Simulation summary

rev-vdW-DF2 run on adsorbed CH3 on Ir(211) finished: closest C(ads)–Ir(surf) contact = 2.10 Å, closest H(ads)–Ir(surf) contact = 1.87 Å, longest intra-adsorbate C-H bond length = 1.19 Å